Computed values

Calculations on monoclinic BP2Ru2Sr2 [C2/m, No. 12] with r2SCAN meta-GGA yield a real dielectric function ε1(633 nm) of 7.3 and an imaginary permittivity ε″ at 633 nm of 10.
Calculations on tetragonal Ag3Au4Ba2In [P-4m2, No. 115] with r2SCAN meta-GGA yield a real dielectric function ε1(633 nm) of -11 and an imaginary permittivity ε″ at 633 nm of 18.
With r2SCAN meta-GGA, we obtain for tetragonal Fe2VY [P4/mmm, No. 123] a real dielectric function ε1(633 nm) of -3.6 and an imaginary permittivity ε″ at 633 nm of 24.
With r2SCAN meta-GGA, we obtain for hexagonal Co3Ge2Sr [P63/mmc, No. 194] a real dielectric function ε1(633 nm) of -2.7 and an imaginary permittivity ε″ at 633 nm of 12.
Calculations on orthorhombic La2Pd5Zn3 [Ibam, No. 72] with r2SCAN meta-GGA yield a real dielectric function ε1(633 nm) of -1.2 and an imaginary permittivity ε″ at 633 nm of 16.
With r2SCAN+rVV10, we obtain for hexagonal K3Po2S [P-62m, No. 189] a real dielectric function ε1(633 nm) of 0.51 and an imaginary permittivity ε″ at 633 nm of 0.29.
Calculations on orthorhombic GaIn5 [Cmmm, No. 65] with r2SCAN meta-GGA yield a real dielectric function ε1(633 nm) of -43 and an imaginary permittivity ε″ at 633 nm of 20.
Calculations on tetragonal Co2PtTi2 [P4/mbm, No. 127] with r2SCAN meta-GGA yield a real dielectric function ε1(633 nm) of 6.1 and an imaginary permittivity ε″ at 633 nm of 25.
Calculations on tetragonal Al9CaIr2 [I41/amd, No. 141] with r2SCAN meta-GGA yield a real dielectric function ε1(633 nm) of 1.9 and an imaginary permittivity ε″ at 633 nm of 27.
With r2SCAN meta-GGA, we obtain for orthorhombic CV3Zr [Pnma, No. 62] a real dielectric function ε1(633 nm) of 3.1 and an imaginary permittivity ε″ at 633 nm of 24.
Calculations on tetragonal Rh6RuZn [P4/mmm, No. 123] with r2SCAN meta-GGA yield a real dielectric function ε1(633 nm) of -34 and an imaginary permittivity ε″ at 633 nm of 37.
With r2SCAN meta-GGA, we obtain for orthorhombic ScSn [Cmcm, No. 63] a real dielectric function ε1(633 nm) of 3.7 and an imaginary permittivity ε″ at 633 nm of 15.
With r2SCAN meta-GGA, we obtain for rhombohedral Ga3NbZn3 [R-3m, No. 166] a real dielectric function ε1(633 nm) of 8.2 and an imaginary permittivity ε″ at 633 nm of 11.
Calculations on NbCo2B4 [Immm] with r2SCAN meta-GGA yield a real dielectric function ε1(633 nm) of 1.1 and an imaginary permittivity ε″ at 633 nm of 25.
Calculations on hexagonal C2SSnY4 [P-6m2, No. 187] with r2SCAN meta-GGA yield a real dielectric function ε1(633 nm) of 3.1 and an imaginary permittivity ε″ at 633 nm of 9.4.
Calculations on monoclinic Mg2RhSn2 [C2/m, No. 12] with r2SCAN meta-GGA yield a real dielectric function ε1(633 nm) of -1.1 and an imaginary permittivity ε″ at 633 nm of 15.